{"formula": "Sc2SbS", "sg": "R-3m, No. 166", "xc": "MACE-MPA-0 (machine-learned potential)", "elastic stiffness coefficient c44 [GPa]": 63.74, "ν (Hill average)": 0.238, "longitudinal wave speed c_L in a polycrystal [km/s]": 5.210, "polycrystalline shear wave velocity [km/s]": 3.056, "Debye characteristic temperature from elastic data [K]": 364.0}
{"formula": "WTiCrC3", "sg": "P-6m2, No. 187", "case": "0% unlike-species pairs, P-6m2 ordering", "xc": "DFT-HSE06", "calculated band gap E_g [eV]": 0.00}
{"formula": "La4Y3AlO12", "sg": "P-1, No. 2", "case": "ε_biax = -1.2% in the (100) plane", "xc": "DFT-r2SCAN", "strain energy E_s [meV per atom]": 3.166, "mean in-plane normal stress in the tension-positive convention [GPa]": -2.778}
{"formula": "monoclinic HfO2", "sg": "P21/c", "case": "-2.25% biaxial strain in the (001) plane", "xc": "mBJ", "average electron effective mass [m_0]": 1.39}